First-principles data

At the PBEsol level, SrHfZn4Sb4 (P2/m) shows an average distance from the Hf site to its 12 nearest neighbors of 3.398 Å.